Simulation summary

Within r2SCAN, interstitial O near the interface of amorphous Al2O3 on bixbyite In2O3(001) (0.4 Å into the amorphous Al2O3 from interface 2, bonded to 2 Al + 1 In at charge +2, bonded to 4 Al at charge -2) (remark: one site in one model; a metastable level in HSE06; the glass itself may hold the carrier; the defect moves or rebonds away from this site; its depth differs with its charge; the same calculation in HSE06 missed its lab check) is found to have a 0/-1 ionization level above the VBM of bixbyite In2O3 of 1.55 eV.